Formula & Space group & Method & Theoretical band gap [eV] \\
\hline
BaBe$_2$P$_2$ & No. 139 & PBE & 0.2 \\
KCdP & No. 194 & HSEsol & 1.0 \\